{"formula": "EtOH adsorbed on bare monoclinic WO3(001)", "case": "molecular adsorption, coverage 0.92 nm⁻²", "xc": "ωB97M-V//r2SCAN+rVV10", "E_slab+ads − E_slab − E_ads,free [eV]": -1.43}
{"formula": "organosilicate glass (SiCOH) with two methyl groups to three Si (modelled as Si27C18O45H54)", "case": "reaction Si-O + HCl → Si-Cl + H-O of one molecule with one Si-O bond, at one 1.64 Å bond picked for a low product, with the attacked Si bonded to 3 O and 1 C, and the leaving O to 2 Si at an angle of 140° to the bond", "xc": "transition-state theory on r2SCAN+rVV10", "remark": "not checked against measurements; the glass is a bond-switching model; may be several orders of magnitude too high; rough, as the saddle's unstable mode wasn't resolved; no tunnelling or back reaction", "lg k at 25 °C (rate constant k in s⁻¹, reactant molecule already beside the bond)": -9.6, "base-10 logarithm of the per-bond reaction rate in s⁻¹ under equilibrium with the gas phase (p = 1 bar, T = 25 °C)": -13.4}
{"formula": "β-zirconium monosilicide", "sg": "No. 63", "case": "monocrystalline with (100) top facet, current flow along [001], zero surface specularity", "xc": "r2SCAN + a Boltzmann size-effect model", "remark": "not checked against measurements; its bulk resistivity comes from a calculation that missed its lab check", "resistivity of a 5 nm wide square wire at 295 K [μΩ·cm]": 45.5, "resistivity of a 10 nm wide square wire at 295 K [μΩ·cm]": 28.8, "resistivity of a 20 nm wide square wire at 295 K [μΩ·cm]": 19.9}
{"formula": "the gas-phase dissociative electron attachment e⁻ + HfCl(OMe) → HfCl + OCH3⁻", "xc": "CCSD(T)//ωB97X-D3(BJ)", "remark": "not checked against measurements; the spin-orbit correction may lower a closed shell slightly too much", "0 K thermochemical threshold energy [eV]": 3.91}
{"formula": "the gas-phase reaction H2O + cyclo[OSiH2OSiH2OSiH2] → HOSiH2OSiH2OSiH2OH", "case": "second reactant: a molecular model of a siloxane ring of three Si; surface modeled: silica", "xc": "transition-state theory with Eckart tunneling on r2SCAN-D4//ωB97X-D3(BJ)", "remark": "not checked against measurements", "base-10 logarithm of the limiting high-pressure rate constant k∞ in cm³ molecule⁻¹ s⁻¹ at 100 °C": -26.7, "base-10 logarithm of the limiting high-pressure rate constant k∞ in cm³ molecule⁻¹ s⁻¹ at 200 °C": -23.7, "base-10 logarithm of the limiting high-pressure rate constant k∞ in cm³ molecule⁻¹ s⁻¹ at 300 °C": -21.8, "base-10 logarithm of the limiting high-pressure rate constant k∞ in cm³ molecule⁻¹ s⁻¹ at 400 °C": -20.4}
{"formula": "gaseous LaCl2(OMe2)", "case": "name: dichloro(dimethyl ether)lanthanum", "xc": "ωB97M-V//ωB97X-D3(BJ)", "remark": "not checked against measurements", "electron affinity E(optimized neutral) − E(optimized anion) [eV]": 0.66}
{"formula": "free-standing (110) film of 3 cation layers cut from zinc blende (F-43m) AlN", "case": "Miller indices referred to a 4.4 × 4.4 × 4.4 Å cell, clean surface", "xc": "r2SCAN+rVV10", "remark": "not checked against measurements; the k-mesh can miss a band edge", "ionization energy averaged over both surfaces [eV]": 5.33, "EA (average of both surfaces) [eV]": 3.31, "calculated bandgap (counting any surface states) [eV]": 2.03}
{"formula": "pristine Cu(111) against a methylated amorphous SiO2 model of SiOCH bearing 2.8 Si-CH3 and 1.4 OH groups per nm²", "case": "initial uptake of tricarbonyl(2,3-dimethylbutadiene)ruthenium after the inhibitor butanethiol (100 Pa; a full layer wherever it stays), p_precursor = 10 Pa", "xc": "transition-state theory on rev-vdW-DF2//r2SCAN+rVV10 (no better than guessing on published processes)", "remark": "this method missed its lab check on sticking probabilities; first steps on ideal surfaces, not a film's selectivity; one patch of a glass that a learned potential made; the slab may have a lower form; this approach missed its lab check on selectivity; uptake on Cu(111) is rough; uptake on SiOCH may be too low", "log10 of the relative uptake rate on Cu(111) versus SiOCH at 150 °C": -46.4}